First-principles data

[r2SCAN-L] ZrNiCuAl (F-43m, cubic): formation enthalpy = -0.50 eV atom⁻¹
[rSCAN] Y2CuAl (Fm-3m, cubic): formation enthalpy = -0.34 eV atom⁻¹